Computed values

Calculations on a silver-for-zinc substitution (AgZn) in cubic TiNbZn<sub>4</sub> (F-43m, #216) (on 1 of 16 sublattice sites) with optB88-vdW yield an electronic DOS in a window of about ±0.4 eV centered on the Fermi energy of 1.018 states/eV per atom. Calculations on Ga substituting for Sn (site 3 of 3) in AuCuSn2 (P-1) (1 in 12) with DFT (PBEsol) yield an electronic DOS in a window of about ±0.4 eV centered on the Fermi energy of 0.344 states/eV per atom. With hybrid DFT (HSE06), we obtain for a neutral gallium antisite on the silver site (GaAg) in tetragonal AgInGa<sub>2</sub> (P4/mmm, #123) (32 atoms per supercell) an electronic DOS in a window of about ±0.4 eV centered on the Fermi energy of 0.319 states/eV per atom. With DFT (r2SCAN), we obtain for rhombohedral HfZr<sub>4</sub>Ti<sub>2</sub>N<sub>7</sub> (R3m, #160) an electronic DOS in a window of about ±0.4 eV centered on the Fermi energy of 0.349 states/eV per atom. Calculations on a neutral aluminum antisite on the silver site (AlAg) in tetragonal TiAgAl<sub>2</sub> (I-4m2, #119) (36 atoms per supercell) with DFT (r2SCAN) yield an electronic DOS in a window of about ±0.4 eV centered on the Fermi energy of 0.724 states/eV per atom. Calculations on the (11-20) surface of MnSe (P63/mmc) (7.5 Å film) with DFT (PBEsol) (remark: not the ground state) yield an electronic DOS in a window of about ±0.4 eV centered on the Fermi energy of 0.892 states/eV per atom, a spin polarization near the Fermi level of 2.74 % and a largest on-site spin moment of 3.638 μB. Calculations on a neutral niobium self-interstitial (Nb<sub>i</sub>) in monoclinic CaNb<sub>3</sub>O<sub>8</sub> (Cm, #8) (36 atoms per supercell) with MVS yield an electronic DOS in a window of about ±0.4 eV centered on the Fermi energy of 0.371 states/eV per atom. Calculations on a neutral oxygen self-interstitial (O<sub>i</sub>) in tetragonal Cu<sub>2</sub>AsO<sub>4</sub> (I4<sub>1</sub>/amd, #141) (28 atoms per supercell) with DFT (r2SCAN) yield an electronic DOS in a window of about ±0.4 eV centered on the Fermi energy of 0.217 states/eV per atom, a spin polarization near the Fermi level of -99.41 %, a total magnetization of the cell of 6 μB and a largest on-site spin moment of 0.592 μB. Calculations on a neutral silicon antisite on the scandium site (SiSc) in tetragonal Sc<sub>2</sub>Pt<sub>4</sub>AlSi<sub>3</sub> (P-4m2, #115) (40 atoms per supercell) with DFT (r2SCAN) yield an electronic DOS in a window of about ±0.4 eV centered on the Fermi energy of 0.449 states/eV per atom. Calculations on orthorhombic Co<sub>2</sub>IrNi<sub>3</sub>GeSi<sub>5</sub> (Pmm2, #25) with DFT (PBEsol) yield an electronic DOS in a window of about ±0.4 eV centered on the Fermi energy of 0.402 states/eV per atom, a spin polarization near the Fermi level of -9.03 %, a largest on-site spin moment of 0.509 μB and a formation energy referenced to the Pmm2 phases of Co<sub>3</sub>Ni<sub>3</sub>GeSi<sub>5</sub> and Ir<sub>3</sub>Ni<sub>3</sub>GeSi<sub>5</sub> of 28.50 meV/atom. Calculations on hexagonal HfNb<sub>2</sub>WN<sub>4</sub> (P-6m2, #187) with SOGGA11 yield an electronic DOS in a window of about ±0.4 eV centered on the Fermi energy of 0.354 states/eV per atom. Calculations on a neutral carbon monovacancy (VC) (site 3 of 3) in monoclinic ordered Hf<sub>0.875</sub>Ti<sub>0.125</sub>C (C2/m, #12) (32 atoms per supercell) with r2SCAN-L yield an electronic DOS in a window of about ±0.4 eV centered on the Fermi energy of 0.163 states/eV per atom. Calculations on the neutral lithium interstitial (Li<sub>i</sub>) in monoclinic GeSi<sub>6</sub>C<sub>6</sub>Sn (Cm, #8) (42 atoms per supercell) with DFT (PBEsol) yield an electronic DOS in a window of about ±0.4 eV centered on the Fermi energy of 0.110 states/eV per atom. With GAM, we obtain for triclinic HfTa<sub>2</sub>Nb<sub>5</sub>N<sub>8</sub> (P1, #1) an electronic DOS in a window of about ±0.4 eV centered on the Fermi energy of 0.261 states/eV per atom. With DFT (r2SCAN), we obtain for an iron-for-ruthenium substitution (FeRu) (site 3 of 3) in monoclinic MgY<sub>6</sub>Ru<sub>5</sub> (C2/m, #12) (on 1 of 10 sublattice sites) (remark: doubtful) an electronic DOS in a window of about ±0.4 eV centered on the Fermi energy of 0.555 states/eV per atom and a spin polarization near the Fermi level of -8.07 %. Calculations on Cr substituting for Ni in Ni (Fm-3m) (1 in 27) with DFT (r2SCAN) yield an electronic DOS in a window of about ±0.4 eV centered on the Fermi energy of 1.185 states/eV per atom, a spin polarization near the Fermi level of -59.11 % and a largest on-site spin moment of 2.608 μB.